Calculated properties

Within r2SCAN+U, rhombohedral K$_2$MnU$_3$O$_{11}$ [R$\bar{3}$c, No. 167] is found to have an average Bader charge of K of 0.87 e, an average Bader charge of Mn of 1.62 e, an average Bader charge of U of 3.03 e and an average Bader charge of O of -1.13 e. orthorhombic C$_6$H$_4$F$_2$O [P2$_1$2$_1$2$_1$, No. 19] was studied in r2SCAN+rVV10, where its average Bader charge of C equals 0.27 e, its average Bader charge of H equals 0.23 e, its average Bader charge of O equals -1.21 e and its average Bader charge of F equals -0.69 e. Within r2SCAN meta-GGA, trigonal SrHgZnF$_6$ [P$\bar{3}$1c, No. 163] is found to have an average Bader charge of Sr of 1.75 e, an average Bader charge of Hg of 1.32 e, an average Bader charge of Zn of 1.51 e and an average Bader charge of F of -0.76 e. Sr2Pb [Pnma] was studied in r2SCAN meta-GGA, where its average Bader charge of Sr equals 1.27 e and its average Bader charge of Pb equals -2.54 e. Within r2SCAN meta-GGA, rhombohedral ordered Ga$_{0.4}$Al$_{0.6}$ [R$\bar{3}$m, No. 166] is found to have an average Bader charge of Ga of -0.43 e and an average Bader charge of Al of 0.29 e. Within r2SCAN meta-GGA, SrCu2GeSe4 [I222] is found to have an average Bader charge of Sr of 1.57 e, an average Bader charge of Cu of 0.35 e, an average Bader charge of Ge of 1.02 e and an average Bader charge of Se of -0.82 e. Within r2SCAN+rVV10, monoclinic In$_2$Se$_5$ [C2/m, No. 12] is found to have an average Bader charge of In of 1.11 e and an average Bader charge of Se of -0.45 e. RbFeSi$_3$O$_8$ feldspar [P$\bar{1}$, No. 2] was studied in r2SCAN+U, where its average Bader charge of Rb equals 0.90 e, its average Bader charge of Fe equals 1.94 e, its average Bader charge of Si equals 3.34 e and its average Bader charge of O equals -1.61 e. Within r2SCAN meta-GGA, monoclinic Nb$_2$Se [C2/m, No. 12] is found to have an average Bader charge of Nb of 0.52 e and an average Bader charge of Se of -1.04 e. hexagonal NbRhGa [P$\bar{6}$2m, No. 189] was studied in r2SCAN meta-GGA, where its average Bader charge of Nb equals 1.10 e, its average Bader charge of Rh equals -1.06 e and its average Bader charge of Ga equals -0.04 e. orthorhombic Nb$_3$CoC [Cmcm, No. 63] was studied in r2SCAN meta-GGA, where its average Bader charge of Nb equals 1.09 e, its average Bader charge of Co equals -1.33 e and its average Bader charge of C equals -1.93 e. Within r2SCAN meta-GGA, orthorhombic Sc$_{11}$Ir$_4$Ga$_9$ [Cmmm, No. 65] is found to have an average Bader charge of Sc of 1.48 e, an average Bader charge of Ir of -1.90 e and an average Bader charge of Ga of -0.96 e.